DFT results

[r2SCAN+rVV10] (101) face of α-cristobalite (SiO2) bearing 4.9 single silanols (≡Si–OH) per square nanometre, reaction O-Si(OEt)3* + H2 → O-SiH(OEt)2* + EtOH (co-reactant's ligand exchange; following O-H* + Si(OEt)4 → O-Si(OEt)3* + EtOH; the grafted Si is bonded to one O of the surface), periodic cell with a 1.63 nm² cross section: H-O distance at the transition state (a bond that the reaction forms) = 1.12 Å, Si-H distance at the transition state (a bond that the reaction forms) = 1.75 Å, H-H distance at the transition state (a bond that the reaction breaks) = 1.15 Å, Si-O distance at the transition state (a bond that the reaction breaks) = 1.76 Å, lower bound on the transition state's imaginary frequency = 1160 cm-1